DFT results

Formula  Symmetry  Case  Functional  Lowest optical phonon at the zone centre (negative if imaginary) [cm⁻¹]
In$_5$GaAs$_3$PSb$_2$  #1  +2.4% biaxial strain in (010), no Poisson relaxation  PET-MAD-S 1.6 (machine-learned potential)  49.91